Calculated properties

Crystal; Space group; Case; Method; Average nearest-neighbor distance [angstrom]; Minimum distance from Cd to its nearest neighbors [angstrom]; First-shell Cd bond distance (max.) [angstrom]
CdZnO2; P3m1; +4.5% biaxial strain in the (0001) plane, other dimensions held; DFT-PBE; 2.096; 2.226; 2.284